formula, space group, case, functional, remark, net magnetic moment μ [μ_B/atom]
Mn2FeB2, P4/mbm, -, TM, -, 1.00
EuHBr, P4/nmm, "(100) surface, 4.1 Å film", GGA-PBEsol, -, 2.33
Nb2Co7, -, "(001)-oriented film, ≈12 Å thick, Co → Cu substitution at the outermost Co sites", r²SCAN, doubtful, 0.83
MnPt4Fe5, P4/m, -, r²SCAN, -, 2.05